Calculated properties

monoclinic V3ScO9 (C2/c, #15) by r²SCAN+U → magnetic moment per atom 0.00 Bohr magnetons per atom
monoclinic Pd3MnO6 (P2/m, #10) by r²SCAN+U (remark: the magnetic order is undecided) → magnetic moment per atom 0.31 Bohr magnetons per atom
rock-salt lithium chloride (Fm-3m, #225) by DFT (r2SCAN) → magnetic moment per atom 0.00 Bohr magnetons per atom
rhombohedral MnZnLa2O6 (R-3, #148) by DFT (r2SCAN) → magnetic moment per atom 0.00 Bohr magnetons per atom
cubic Pt6SrAs2 (Pa-3, #205) by DFT (r2SCAN) → magnetic moment per atom 0.00 Bohr magnetons per atom
MgHgSe2 (P-4m2) by r²SCAN+rVV10 → magnetic moment per atom 0.00 Bohr magnetons per atom
Co2Si-type distrontium germanide by r²SCAN+rVV10 → magnetic moment per atom 0.00 Bohr magnetons per atom
trigonal Ge3Te2Se (P-3m1, #164) by r²SCAN+rVV10 → magnetic moment per atom 0.00 Bohr magnetons per atom
tetragonal Os5Y2P2 (P4/mmm, #123) by DFT (r2SCAN) (remark: the magnetic order is undecided) → magnetic moment per atom 0.11 Bohr magnetons per atom
MgCdSn2P4 (I-4) by DFT (r2SCAN) → magnetic moment per atom 0.00 Bohr magnetons per atom
trigonal Mg3SeS2 (P-3m1, #164) by PBE0 → magnetic moment per atom 0.00 Bohr magnetons per atom
Ni5Ir (C2/m) by DFT (r2SCAN) → magnetic moment per atom 0.81 Bohr magnetons per atom
cubic cadmium polonide (F-43m, #216) by DFT (r2SCAN) → magnetic moment per atom 0.00 Bohr magnetons per atom
tetragonal Sn2TiO4 (P42/mbc, #135) by HSEsol → magnetic moment per atom 0.00 Bohr magnetons per atom
rhombohedral AlBiO3 (R3c, #161) by r²SCAN+rVV10 → magnetic moment per atom 0.00 Bohr magnetons per atom
monoclinic potassium molybdate (C2/m, #12) by r²SCAN+rVV10 → magnetic moment per atom 0.00 Bohr magnetons per atom
tetragonal Ag2CaGe2 (I4/mmm, #139) by DFT (r2SCAN) → magnetic moment per atom 0.00 Bohr magnetons per atom
rhombohedral Ni3TiY2 (R-3m, #166) by DFT (r2SCAN) → magnetic moment per atom 0.00 Bohr magnetons per atom
hexagonal SnHf2P (P63/mmc, #194) by DFT (r2SCAN) → magnetic moment per atom 0.00 Bohr magnetons per atom
hexagonal La2Si3O9 (P63/m, #176) by DFT (r2SCAN) → magnetic moment per atom 0.00 Bohr magnetons per atom
tetragonal Tl2Sc2Y2O (I4/mmm, #139) by DFT (r2SCAN) → magnetic moment per atom 0.00 Bohr magnetons per atom
chalcopyrite magnesium silicon phosphide by hybrid DFT (HSE06) → magnetic moment per atom 0.00 Bohr magnetons per atom
GdCr3(BO3)4 (R32) by DFT (r2SCAN) → magnetic moment per atom 0.80 Bohr magnetons per atom
trigonal Zn3MgO4 (P3m1, #156) by DFT (r2SCAN) → magnetic moment per atom 0.00 Bohr magnetons per atom